Calculated properties

Q: What does RPBE-D3//r2SCAN+rVV10 give for atomic nitrogen on hydrogen-terminated silicon (110) with one hydrogen per top-layer silicon atom (coverage 0.80 per nm², reacted: NH (with H from the surface, on Si)) (remark: not checked against measurements; other products may be lower)?
A: The energy of reactive adsorption from the gas phase, negative for exothermic adsorption is -4.39 eV.